DFT results

[hybrid DFT (HSE06)] tetragonal ordered Cs0.75K0.25Au (space group P4/mmm, No. 123): calculated smallest direct gap = 1.27 eV, calculated electronic band gap E_g with SOC included = 0.39 eV
[DFT (PBEsol)] trigonal Hf8AgC4Br8 (space group P-3m1, No. 164): average volume per atom = 19.9 Å3/atom
[r2SCAN+rVV10] YAgTe2 (space group P-421m), (100) surface: E_surf = 0.61 J/m²
[DFT (r2SCAN)] tetragonal SnGeSiO6 (space group P42nm, No. 102), (100) surface: E_surf = 1.12 J/m²
[hybrid DFT (HSE06)] orthorhombic La3P2N (space group Pnma, No. 62): calculated band gap = 0.82 eV
[DFT (r2SCAN)] tetragonal PdRe3Ti4 (space group P4/mmm, No. 123): ΔE_f = -0.52 eV atom⁻¹
[hybrid DFT (HSE06)] tetragonal Ni2MgO3 (space group P4/mmm, No. 123): ΔE_f = -1.94 eV atom⁻¹
[r2SCAN+rVV10] cubic CdMg3BaTe5 (space group P213, No. 198): K_0 = 30 GPa
[DFT (r2SCAN)] monoclinic BeAg24Ca7F48 (space group Cm, No. 8): average volume per atom = 15.3 Å3/atom
[DFT (PBEsol)] cubic Ta3Zr3C (space group Fd-3m, No. 227): shear modulus = 46 GPa, tensile modulus = 127 GPa
[r2SCANh] rhombohedral SnPd12Cu3S7 (space group R3m, No. 160): calculated band gap = 0.00 eV
[hybrid DFT (HSE06)] monoclinic Tm2GeO5 (space group C2/c, No. 15) (remark: 4f moments left out): magnetic moment = 0.00 μB per atom
[r2SCAN+rVV10] CsSc17Hf5Se24S12 (space group P1): mass density = 4.82 g/cm^3, formation energy ΔE_cp relative to the most competing phases = 29 meV per atom, E_coh = 5.44 eV atom⁻¹
[r2SCAN+rVV10] monoclinic Be6Mg2Te3Se5 (space group Pm, No. 6): lightest principal electron mass = 0.23 m_0, effective electron mass m_n* in the direction of largest mass = 0.82 m_0, vertical energy gap from the conduction band edge to the next band up = 0.29 eV, minimum energy separation to the next conduction band for states near the CBM = 0.15 eV, splitting between the spin-up and spin-down conduction band minima = 0.00 eV, minimum eigenvalue of the hole effective-mass tensor = 0.38 m_0
[HISS] trigonal Mg3YCaLiN4 (space group P3m1, No. 156): calculated HISS band gap = 3.75 eV, calculated smallest vertical gap relative to the band gap E_g, both from HISS = 0.51 eV
[DFT (r2SCAN)] monoclinic CaSrBa2Li2Si2N6 (space group Cc, No. 9): average volume per atom = 15.6 Å3/atom
[r2SCAN+rVV10] tetragonal copper selenophosphate (space group I-42m, No. 121), (114) surface (remark: may be polar): E_surf = 0.54 J/m²
[r2SCAN+rVV10] hexagonal ordered GaSe0.5S0.5 (space group P63mc, No. 186), (10-17) surface (remark: perhaps lowered by a distortion): E_surf = 0.75 J/m²
[DFT (r2SCAN)] triclinic Ru2Cr2La3SrO12 (space group P1, No. 1), neutral O-site vacancy (VO): vacancy-induced change in total magnetic moment = 0.00 Bohr magnetons
[DFT (r2SCAN)] orthorhombic iridium monosilicide, (011) surface: adsorption energy of intact H2O (r²SCAN) = -0.73 eV
[DFT (r2SCAN)] Nb6PdAu (space group Pm-3): magnetic moment = 0.00 μB per atom
[hybrid DFT (HSE06)] rhombohedral Cs3KSO4Te (space group R3m, No. 160): ΔE_f = -1.67 eV atom⁻¹
[r2SCAN+rVV10] monoclinic Bi5Er8Pb3Te24 (space group Cm, No. 8): ΔE_f = -0.93 eV atom⁻¹
[r2SCAN+rVV10] monoclinic GdAs23Te12Se24 (space group Cm, No. 8): shear modulus = 17 GPa, tensile modulus = 43 GPa